Mg2CuGaSe4 (Ama2) | PBEsol | energy relative to the ordered I-42m structure: 21.53 meV/atom
21H-SiC (P3m1), +1% biaxial strain in the (0001) plane | HSE06 | electron effective mass: 0.45 m₀; vs measured: unstrained SiC (α, wurtzite, P63mc): electron mass 0.6 m_e
Pb2HgS3 (I4/mmm) | EV93 | N(E) within ~0.2 eV of E_F: 0.050 states/eV per atom
GaAl3N2As2 (Cm) | r2SCAN+D4 | calculated band gap: 0.00 eV
ordered Cs0.25Rb0.25K0.5Cl (P2/m) | PBEsol | refractive index n (λ = 193 nm): 2.102 | absorption index k at 193 nm: 0.360 | static refractive index n(0) averaged over directions: 1.560
TiAgAl (P63/mmc) | r2SCAN | min. optical phonon freq. at Γ (imag. as negative): 82.82 cm^-1
ordered YSc0.5In0.5N2 (Pmmm) | HSE06 | atomic volume: 13.3 A^3/atom
TiW2Al6 (C222), at 12 GPa | PET-OMAD-S (machine-learned potential) | atomic volume: 14.3 A^3/atom
AgPSe (Pnma), -0.8% biaxial strain in the (001) plane | PBEsol | atomic volume: 21.9 A^3/atom
SrNi2GaAl (I-4m2) | HSE06 | calculated band gap: 0.00 eV
MgSc3O (Pm-3m) | vdW-DF3-opt2 | N(E) within ~0.2 eV of E_F: 0.565 states/eV per atom
V6WRu (P4/mmm) | PBEsol | atomic volume: 13.2 A^3/atom